WB (C2/c), Se substituting for B, 1 in 14 by HISS => density of states within about 0.4 eV of the Fermi level 0.274 states/eV per atom
Ca4Co4B3C (I4mm) by r2SCAN meta-GGA => density of states within about 0.4 eV of the Fermi level 0.448 states/eV per atom, energy of mixing from CaCoC and CaCoB in the P4/nmm structure 4.156 meV/atom
cubic palladium diselenide, Ti replacing Pd, 1-in-8 replacement by DFT-LDA => density of states within about 0.4 eV of the Fermi level 0.626 states/eV per atom
BaCu2Al3 (P6/mmm), Pd substituting for Cu, 1 in 12 by DFT (PBEsol) => density of states within about 0.4 eV of the Fermi level 0.391 states/eV per atom
cubic Laves phase Co2Ti, Ga replacing Co, 25% Ga doping by HSE06 hybrid DFT (remark: doubtful: the average over energy may be far from the value at the Fermi level itself, and can even change the other way) => density of states within about 0.4 eV of the Fermi level 0.527 states/eV per atom
ordered BaGa0.5Al0.5 (R3m) by HISS => density of states within about 0.4 eV of the Fermi level 0.589 states/eV per atom
FeCaSrBaO6 (F-43m), K replacing Ca, 1-in-4 replacement by r2SCAN meta-GGA (remark: doubtful) => density of states within about 0.4 eV of the Fermi level 0.283 states/eV per atom, net spin moment of the cell 13 μB
Be12Ti (I4/mmm), Hf substituting for Ti, 1 in 4 by r2SCAN meta-GGA => density of states within about 0.4 eV of the Fermi level 0.184 states/eV per atom
Ga2In5As2Sb5 (R3m), neutral Sb vacancy (site 1 of 5), supercell of 42 atoms by HSE06 hybrid DFT => density of states within about 0.4 eV of the Fermi level 0.076 states/eV per atom
NaCl-type indium arsenide, Si replacing In, 25% Si doping by DFT (PBEsol) => density of states within about 0.4 eV of the Fermi level 0.461 states/eV per atom
Bi7Ba4Sb (P2/m) by rev-vdW-DF2 => density of states within about 0.4 eV of the Fermi level 0.520 states/eV per atom
Al3Cu2Y (P6/mmm), Hf replacing Y, 1-in-6 replacement by SG4 => density of states within about 0.4 eV of the Fermi level 0.296 states/eV per atom
SrRuFeGe2 (I-4m2), Ga substituting for Ge, 25% Ga by DFT (PBEsol) => density of states within about 0.4 eV of the Fermi level 0.744 states/eV per atom, spin polarisation near the Fermi level -41.13 %, net spin moment of the cell 3.827 μB, largest spin moment on one atom 2.023 μB
Mn6MgP4 (P-6m2) by r2SCAN meta-GGA => density of states within about 0.4 eV of the Fermi level 0.422 states/eV per atom, spin polarisation near the Fermi level -0.09 %, largest spin moment on one atom 2.870 μB
hexagonal zirconium monoxide (P-62m), Co replacing Zr (3-fold site), 1-in-18 replacement by r2SCAN meta-GGA => density of states within about 0.4 eV of the Fermi level 0.219 states/eV per atom
BiSc6O12 (R-3), neutral O vacancy (3-fold site), supercell of 38 atoms by DFT (PBEsol) => density of states within about 0.4 eV of the Fermi level 0.000 states/eV per atom